DFT results

DFT-PBEsol run on ⅔ F + ⅓ H on diamond (111) at −1.5% strain finished: energy of grafting = 0.705 eV per site
Our DFT code (LDA) run on C-face 3C-SiC(111) terminated with 2/3 ML CN and 1/3 ML P under +2.5% strain finished: energy of grafting = 0.0377 eV per site, E_vac − E_VBM = 10.2 eV, electron affinity (EA) = 9.04 eV
VASP (PBE) run on F/Si(111) at +1.2% strain finished: energy of grafting = -0.849 eV per site
Our DFT code (LDA) run on ⅔ CN + ⅓ NC on Ge(111) at +0.7% strain finished: energy of grafting = 0.231 eV per site, E_vac − E_VBM = 8.75 eV, electron affinity (EA) = 8.75 eV
VASP (PBE) run on C-face 3C-SiC(111) with a mixed termination of 1/3 CN, 1/3 NC and 1/3 P under +2% strain finished: energy of grafting = 0.463 eV per site, E_vac − E_VBM = 9.79 eV, electron affinity (EA) = 8.56 eV